Computed values

formula & space group & system & method & remark & result \\
\hline
Zr-Nb-W compound ZrNbW & Imma & - & r2SCAN & - & G 58 GPa; elastic modulus (E) 158 GPa \\
Ag2CdSiS4 & Pc & - & derived from HSE06, and from the study of doping limits (r2SCAN+rVV10, against HSE06's band edges) & - & energy span from the hole-doping limit to the electron-doping limit 1.09 eV \\
As2BaO8Sn & C2/m & (101) slab & r2SCAN & - & E_surf 0.67 J m⁻² \\
GeLa3Te2 & Immm & - & r2SCAN+rVV10 & - & formation energy per atom -1.64 eV per atom \\
AsBBa3O3 & P63/mmc & - & HSEsol & - & formation energy per atom -2.48 eV per atom \\
SrCaHf2O6 & Imm2 & - & r2SCAN & - & G 92 GPa; elastic modulus (E) 234 GPa \\
Mg2NbN3 (magnesium niobium nitride) & P21/c & - & r2SCAN & - & theoretical minimum direct band gap 1.77 eV \\
Cd2SSe2Zn & Cmc21 & - & HSEsol & - & total magnetic moment per atom 0.00 μ_B/atom \\
MgGa2GeN4 & I-42m & - & r2SCAN & - & r2SCAN-calculated ε_inf 5.15 \\
BaZnIn & C2/m & (20-1) surface & r2SCAN & - & work function Φ 2.17 eV \\
Li3TlNb8O22 (lithium thallium niobium oxide) & P1 & - & r2SCANh & - & total magnetic moment per atom 0.00 μ_B/atom \\
Bi2O5S & P1 & - & G0W0 with spin-orbit coupling & - & theoretical Eg 3.16 eV \\
Li2Cd3O4 (lithium cadmium oxide) & C2/m & - & r2SCAN & - & formation energy per atom -1.46 eV per atom \\
Cu2HgGeTe3S & Cm & - & HSE06 & - & formation energy per atom -0.26 eV per atom \\
Cu2Ga2S3Te & C2 & - & r2SCAN & - & V/N 20.6 Å^3/atom \\
Al11MoO24Se2Sr8 & P1 & - & r2SCAN & - & crystal density 3.33 g/cm³; energy above the lowest-energy combination of other phases 68 meV/atom; cohesive energy 5.99 eV per atom \\
La4AuGe3 (lanthanum gold germanide) & Pmm2 & (001) slab & r2SCAN & on the first side of (001), N next to La, H to Au and La & r2SCAN NH3* dissociation barrier 0.64 eV; ETS for NH3 dissociation in r2SCAN -0.103 eV \\
ScAl7N8 (scandium aluminum nitride) & Cm & - & r2SCAN & - & G 109 GPa; elastic modulus (E) 276 GPa \\
B1 indium(II) selenide & - & (111) slab & RPBE & - & E_surf 0.01 J m⁻² \\
Cr8LuO48Sc7Te8 & P-1 & - & r2SCAN+U & - & theoretical Eg 2.81 eV \\
GeSe3Y4 & I4/mmm & (001) slab & PBEsol & - & E_surf 0.70 J m⁻² \\
orthorhombic lanthanum orthotantalate & - & - & r2SCAN & - & total magnetic moment per atom 0.00 μ_B/atom \\
K2MoO4 (potassium orthomolybdate) & C2/m & - & G0W0 with the Bethe-Salpeter equation (from r2SCAN) & estimated for the indirect exciton, with the direct one at 4.63 eV & theoretical optical bandgap at the G0W0/BSE level 4.41 eV \\
AgZn2InTe4 (silver zinc indium telluride) & Pm & - & r2SCAN+rVV10 & - & crystal density 5.83 g/cm³; energy above the lowest-energy combination of other phases 24 meV/atom; cohesive energy 2.79 eV per atom \\
Mg2Zr5O12 (magnesium zirconium oxide) & P-1 & - & G0W0 with spin-orbit coupling & - & theoretical Eg 6.28 eV \\
Ge13Sb13Te32 & P1 & interstitial C & r2SCAN+rVV10 & - & binding energy of a single interstitial C atom -2.47 eV; relaxation volume Ω_rel of an interstitial carbon atom 24.6 Å^3; net spin moment change of the simulation cell after inserting one carbon atom 0.00 Bohr magnetons \\
half-Heusler YNiBi & F-43m & (310) surface, no spin & r2SCAN & - & E_surf 1.28 J m⁻² \\
Sc2Ir5AlB2 (scandium iridium aluminum boride) & P4/mbm & - & r2SCAN & - & crystal density 13.79 g/cm³; energy above the lowest-energy combination of other phases -76 meV/atom; cohesive energy 6.95 eV per atom; DOS(EF) 0.09 per eV per atom \\
GaAlS3 (gallium aluminum sulfide) & Cc & - & HSE06 & - & total magnetic moment per atom 0.00 μ_B/atom \\
Ti2Sn3O10 (titanium tin oxide) & Cmm2 & vanadium dopant on a Ti site & the study of a defect (r2SCAN, against HSE06's band edges) & - & formation energy of the defect with the Fermi level at mid-gap, under growth conditions that favour it -0.01 eV \\
Fe3Al2Si3 (iron aluminum silicide) & P-1 & Ag interstitial & r2SCAN & - & binding energy of a single interstitial Ag atom -3.85 eV; relaxation volume Ω_rel of an interstitial silver atom 20.8 Å^3; net spin moment change of the simulation cell after inserting one silver atom 1 Bohr magnetons \\
rhombohedral perovskite AlBiO3 & - & antisite Bi on the Al sublattice & r2SCAN, against HSE06's band edges & - & defect donor level below the conduction band edge 1.91 eV; ionization energy of the deepest defect level, measured from the nearer band edge 1.91 eV \\